Calculated properties

Co2Cu2Al [Imm2], (110) surface, 8.3 Å film by DFT (PBEsol) → net magnetic moment μ 0.6 Bohr magnetons per atom
dimanganese arsenide [P4/nmm, tetragonal] by WC → net magnetic moment μ 1.7 Bohr magnetons per atom
B2 iron rhodium [Pm-3m, cubic], (110) slab, 8.5 Å film by optB88-vdW → net magnetic moment μ 2.1 Bohr magnetons per atom
LaNi2Pt3 [Cmmm, orthorhombic] by optB88-vdW → net magnetic moment μ 0.1 Bohr magnetons per atom
HfO4V [P2_1/c, monoclinic], (001) slab, 15.3 Å film by DFT (PBEsol) → net magnetic moment μ 0.2 Bohr magnetons per atom
AlF5Fe [Immm, orthorhombic], (100) slab, 3.6 Å film by RPBE → net magnetic moment μ 0.6 Bohr magnetons per atom
pseudobrookite-type trititanium pentaoxide, (001) slab, 14.9 Å film by DFT (r2SCAN) → net magnetic moment μ 0.1 Bohr magnetons per atom
MnVBi2 [P-3m1], (11-20) surface, 8.4 Å film by DFT (PBE) → net magnetic moment μ 1.4 Bohr magnetons per atom
Fe2GeSi [P2_1, monoclinic], (001) slab, 9.2 Å film by DFT (PBE) → net magnetic moment μ 0.8 Bohr magnetons per atom
fcc cobalt metal, (001) slab, 8.7 Å film by rev-vdW-DF2 → net magnetic moment μ 1.7 Bohr magnetons per atom
CoHf2Ni3Si4 [C222, orthorhombic] by DFT (LDA) → net magnetic moment μ 0.1 Bohr magnetons per atom
F6FeLiRb2 [P-3m1, trigonal], (11-20) slab, 12.1 Å film by DFT (PBEsol) → net magnetic moment μ 0.5 Bohr magnetons per atom